[CCSD(T) with measured sublimation enthalpies] the reaction Ru(dmpd)2(g) + 14 (CH3)2NNH2(g) → Ru(s) + 14 CH3NCH2(g) + 14 HCN(g) + 25 H2(g), dmpd: 2,4-dimethylpentadienyl: heat of reaction at 298 K (ΔH) = 17.26 eV
[PBE0-D3(BJ)//ωB97X-D3(BJ)] e + GeBr₂I → Br + GeBrI+ + 2e (dissociative ionization, gas phase) (remark: not checked against measurements): thermochemical threshold E_th(0 K) = 10.87 eV
[PBEsol ΔSCF on r²SCAN+rVV10 geometries] clean NiSi(010) slab (Miller indices referred to the Pnma cell with b shortest), N atom (bonded to H and 2 C, and to Si of the surface) of intact adsorbed HNEtMe, surface coverage 0.89 nm⁻² (remark: not checked against measurements; the thin slab distorts; the surface is metastable, as it has a lower form): core-level N 1s binding-energy shift (relative to N bonded to H and 2 C in gaseous HNEtMe, after adding the adsorbate-free surface's work function) = 0.91 eV
[r²SCAN+rVV10] a single Sn adatom on Cu(111), unreacted with the surface (remark: this method missed its lab check): binding energy relative to the free atom (positive = bound) = 3.61 eV